Calculated properties

| Crystal | Symmetry | System | Functional | Remark | Formation energy E_f [eV] |
|---|---|---|---|---|---|
| Al3AgTi2 | R-3m | neutral vacant Al site (Va_Al), vs. pure elements, 24 atoms/cell | HSE | doubtful: it includes the strain energy of another functional's geometry | 1.5 |
| VW3S4Se4 | P3m1 | neutral vacant S site (Va_S) (site 2 of 4), vs. pure elements, 36 atoms/cell | r²SCAN | doubtful: it includes the strain energy of another functional's geometry | 1.6 |
| Sn3CdO4 | P2_1/m | neutral vacant O site (Va_O) (site 4 of 4), vs. pure elements, 32 atoms/cell | LDA | doubtful: it includes the strain energy of another functional's geometry | 3.9 |
| Ga4Zn3Sr2Si | P-4m2 | neutral vacant Ga site (Va_Ga) (site 1 of 3), vs. pure elements, 30 atoms/cell | MACE-MPA-0 (machine-learned potential) | - | 1.1 |
| CuSrAs | I4_1md | neutral antisite Cu on the As sublattice (Cu_As), vs. pure elements, 54 atoms/cell | LDA | doubtful: it includes the strain energy of another functional's geometry | 2.8 |
| MnTlLi2Br6 | P-1 | neutral vacant Br site (Va_Br) (site 2 of 3), vs. pure elements, 30 atoms/cell | r²SCAN | - | 0.9 |
| SnGaZnSb3 | Imm2 | neutral antisite Sb on the Sn sublattice (Sb_Sn), vs. pure elements, 30 atoms/cell | MS-B86bl | doubtful: it includes the strain energy of another functional's geometry | 0.8 |
| CuNiCo2 | I-4m2 | neutral vacant Co site (Va_Co) (site 2 of 2), vs. pure elements, 32 atoms/cell | GGA-PBEsol | - | 1.8 |
| Al4Ag6Y | P-6m2 | neutral Ag self-interstitial (Ag_i), vs. pure elements, 33 atoms/cell | r²SCAN | - | 1.6 |
| Ag6Ba2As5 | I4/mmm | neutral vacant Ba site (Va_Ba), vs. pure elements, 26 atoms/cell | r²SCAN | - | 3.8 |
| ordered In0.25Ga0.75As0.75Sb0.25 | Pm | neutral antisite Sb on the As sublattice (Sb_As) (next to 3 Ga and 1 In), vs. pure elements, 32 atoms/cell | r²SCAN | - | 0.4 |
| Hf3S2Se3Te | Cm | neutral Te self-interstitial (Te_i), vs. pure elements, 27 atoms/cell | N12 | doubtful: it includes the strain energy of another functional's geometry | 2.0 |
| AlYSi | P31m | neutral antisite Si on the Al sublattice (Si_Al), vs. pure elements, 54 atoms/cell | HSE | doubtful: it includes the strain energy of another functional's geometry | 0.7 |
| GaPdMg | I4mm | neutral antisite Mg on the Ga sublattice (Mg_Ga), vs. pure elements, 27 atoms/cell | PET-MAD-S 1.6 (machine-learned potential) | - | 0.1 |
| LiK2As | Cmcm | neutral vacant K site (Va_K), vs. pure elements, 32 atoms/cell | GGA-PBEsol | - | 1.5 |
| MgZn7S4Se4 | P3m1 | neutral Li interstitial, 48-atom cell, from the pure elements | optPBE-vdW | doubtful: it includes the strain energy of another functional's geometry | 0.8 |